Calculated properties

| Compound | Space group | System | Theory | Remark | Energy of substitution [eV] |
|---|---|---|---|---|---|
| In2GaAl3Sb6 | Pmm2 | Zn substituting for Al (site 1 of 2), 1 in 6 | MS0 | doubtful: it includes the strain energy of another functional's geometry | 0.8 |
| Ag$_{2}$HgGeSTe$_{3}$ | Cm | As$_\text{S}$, 1 in every 4 substituted | N12 | doubtful: it includes the strain energy of another functional's geometry | 1.0 |
| TiWMo2Co12 | P-6m2 | V substituting for Mo, 1 in 6 | PET-MAD-S 1.6 (machine-learned potential) | - | -0.5 |
| Cd$_{3}$PCl$_{3}$ | Pm | N$_\text{P}$, 1 in every 4 substituted | hybrid DFT (HSE06) | doubtful: it includes the strain energy of another functional's geometry | 1.7 |